BEEF-vdW predicts that a Cd-for-Au substitution in Sc<sub>3</sub>NiAu<sub>2</sub> (space group P4/mmm) (1 in 8) (remark: doubtful: it includes the strain energy of another functional's geometry) has a ΔE<sub>sub</sub> of 1.09 eV.